PET-MAD-S 1.6 (machine-learned potential) predicts that KAg3ClF5 (Pm) (remark: doubtful: the cell and its end members may not have kept one structure) has an enthalpy of mixing ΔH_mix from the Cmmm end members KAg3Cl6 and KAg3F6 of 15.14 meV atom⁻¹.